DFT results

## trigonal RhCu3Al6 (P3m1)
r²SCAN results
imaginary part of the dielectric constant due to interband transitions at 3 eV: 20
imaginary part of the dielectric constant due to interband transitions at 5 eV: 6.9

## monoclinic Mg2MnTe3 (Cc)
r2SCAN+rVV10 results
largest local spin moment inside an integration sphere: 4.38 μB
energy of the lowest competing magnetic order relative to the lowest altermagnetic order: -1.5 meV per magnetic atom

## orthorhombic TiNb14Mo (Cmmm)
r²SCAN results
formation energy per atom: -0.01 eV/atom

## tetragonal SrMgRu2Ge2 (P4mm)
r²SCAN results
L*: 72
CIELAB red-green coordinate a*: -5
colour coordinate b*: 4
chroma C*: 6

## tetragonal FeHgAsO (P4/nmm)
r²SCAN results
absolute local spin moment on Fe including SOC: 3.54 μB

## orthorhombic FeNiPd4 (Cmmm)
r²SCAN results
C11: 250 GPa
C12: 161 GPa
C13: 141 GPa
C22: 239 GPa
C23: 162 GPa
C33: 249 GPa

## monoclinic KYCuBr6 (C2)
r2SCAN+rVV10 results
density-of-states mass of conduction electrons: 7.5 m_e
N_c at 300 K: 5.1e+20 cm⁻³
energy separation to the next conduction band of the same spin: 3.23 eV
effective hole mass: 24 m_e
hole DOS effective mass: 15 m_e
N_v at 300 K: 1.4e+21 cm⁻³

## orthorhombic Sc2Pt4AlGe (Amm2)
r²SCAN results
shear modulus G: 62.4 GPa
Young's modulus E: 166 GPa
ν: 0.33
density: 12.2 g cm⁻³
bulk modulus of elasticity: 164 GPa
A^U: 1.4